DFT results

PBEsol gives Cr3Pt [P63/mmc] a computed energy band gap of 0.0 eV.
r2SCAN gives trigonal MgGeN2 [P3m1] (+3% [0001] uniaxial strain, lateral dimensions fixed) (remark: without LO-TO splitting) a highest optical phonon frequency at Γ of 812 cm-1.